| compound | case | theory | remark | E_form at the most stable site (OH beside 2 trapped e⁻, q = -1) [eV] |
|---|---|---|---|---|
| interstitial H in amorphous In-Ga-Zn oxide (In:Ga:Zn = 4:1:1) | 174-atom sample no. 5, Fermi level at the conduction band minimum, against ½H2 | DD-PBE0 | a learned potential made the glass; not checked against measurements; includes a lasting rearrangement of the glass | 0.12 |